First-principles data

1. In2BiS4 (Imma): GGA-PBEsol near-Fermi-level density of states (DOS, window half-width ≈ 0.4 eV) 0.257 states/eV per atom
2. Hf3Cu6Ga5 (C2/m), neutral Hf vacancy (17-fold site), 28-atom cell: AM05 near-Fermi-level density of states (DOS, window half-width ≈ 0.4 eV) 0.458 states/eV per atom